Task: estimate the optB86b-vdW result for Sc2Sn3 (Immm).
Answer: N(E) within ~0.2 eV of E_F 0.610 states/eV per atom

Task: estimate the r²SCAN result for CoNiInSb (No. 51) (+1.5% (100) biaxial strain).
Answer: N(E) within ~0.2 eV of E_F 0.543 states/eV per atom, electron spin polarization in an energy window around E_F -23.76 % and highest spin magnetic moment among all atomic sites 1.234 μB

Task: estimate the rev-vdW-DF2 result for WNb2S4Se2 (No. 187).
Answer: N(E) within ~0.2 eV of E_F 0.658 states/eV per atom

Task: estimate the r²SCAN result for TiLiAu (No. 107) (remark: not the ground state).
Answer: N(E) within ~0.2 eV of E_F 0.546 states/eV per atom, mean Fermi velocity ⟨v_F⟩ 3.579 10⁵ m/s, electron spin polarization in an energy window around E_F 38.26 % and highest spin magnetic moment among all atomic sites 0.759 μB

Q: What does r2SCAN+SOC give for BaRh2Sn (No. 194) (-2% (10-10) biaxial strain)?
A: The N(E) within ~0.2 eV of E_F is 0.633 states/eV per atom.

Task: estimate the r²SCAN result for CrPt4Ni3 (No. 139) (under uniaxial strain of -1.2% in the [001] direction).
Answer: N(E) within ~0.2 eV of E_F 0.959 states/eV per atom, electron spin polarization in an energy window around E_F -38.22 % and highest spin magnetic moment among all atomic sites 2.866 μB

Q: What does r²SCAN give for Ti2Nb3Ru5 (No. 123) (at 2.5 gigapascals)?
A: The N(E) within ~0.2 eV of E_F is 0.866 states/eV per atom.

Task: estimate the r²SCAN result for PdCd (No. 221).
Answer: N(E) within ~0.2 eV of E_F 0.381 states/eV per atom